DFT results

bixbyite In2O3 (space group No. 206), defect pair of F at the O position and a F interstitial defect, charge +1, spin 1/2, about C1 symmetry, nucleus: In with 6 O at 2.08 to 2.26 Å, 2.16 Å from the atom with the most spin
functional: HSE
NQCC of ¹¹⁵In: 237 MHz
quadrupolar asymmetry parameter ηQ: 0.35
site spin magnetisation (Voronoi-cell integration): -0.010 electrons
site-projected net spin of s character (PAW sphere): -0.008 electrons
p-orbital spin population in the atom's PAW sphere: -0.008 electrons
atomic d spin population ρd (PAW sphere): 0.002 electrons

InGaZnO4 (space group No. 10), defect pair of Li at the Zn position and N at the O position, Ga and Zn ordered in rows, charge -1, spin 1/2, on the O site with 2 Ga and 2 Zn at a mean 2.03 Å, about Cs symmetry, nucleus: In with 6 O at 2.15 to 2.22 Å, 3.14 Å from the atom with the most spin
functional: r2SCAN on HSE06 geometries
NQCC of ¹¹⁵In: 144 MHz
site spin magnetisation (Voronoi-cell integration): -0.001 electrons